DFT results

With PBEsol on HSE06 geometries, we obtain for the (Ca_Y + V_O) complex in cubic Y2O3 (charge 0, spin 1/2, on the Y site with 6 O at a mean 2.28 Å, about C1 symmetry, nucleus: Ca with 5 O at 2.27 to 2.36 Å, part of the defect, 4.22 Å from the atom with the most spin) a ⁴³Ca nuclear quadrupole coupling constant of -4.49 MHz and a N↑ − N↓ in the atom's Voronoi cell of 0.136 electrons.
Calculations on the point defect Ca_Ga in β-Ga2O3 (space group C2/m) (charge 0, spin 1/2, on the Ga site with 6 O at a mean 2.00 Å, about C1 symmetry, nucleus: Ca with 6 O at 2.14 to 2.32 Å, part of the defect, 2.32 Å from the atom with the most spin) with HSE06 yield a ⁴³Ca nuclear quadrupole coupling constant of -3.97 MHz, a nuclear quadrupole coupling asymmetry η of 0.40, a N↑ − N↓ in the atom's Voronoi cell of -0.001 electrons, a s-orbital spin population in the atom's PAW sphere of -0.001 electrons and a d-orbital spin population in the atom's PAW sphere of -0.001 electrons.
With PBEsol on HSE06 geometries, we obtain for the (Ca_Ga + Ca_Ga) complex in wurtzite GaN (charge -1, spin 1/2, about Cs symmetry, nucleus: Ca with 4 N at 2.20 to 2.24 Å, part of the defect, 2.24 Å from the atom with the most spin) a ⁴³Ca nuclear quadrupole coupling constant of -2.46 MHz and a N↑ − N↓ in the atom's Voronoi cell of 0.034 electrons.
With HSE06, we obtain for the (Ca_Al + Si_Al) complex in wurtzite AlN (space group P63mc) (charge +1, spin 1/2, about C1 symmetry, nucleus: Ca with 5 N at 2.17 to 2.88 Å, part of the defect, 2.22 Å from the atom with the most spin) a ⁴³Ca nuclear quadrupole coupling constant of -3.15 MHz, a nuclear quadrupole coupling asymmetry η of 0.25, a N↑ − N↓ in the atom's Voronoi cell of 0.048 electrons, a s-orbital spin population in the atom's PAW sphere of 0.005 electrons, a p-orbital spin population in the atom's PAW sphere of 0.014 electrons and a d-orbital spin population in the atom's PAW sphere of 0.032 electrons.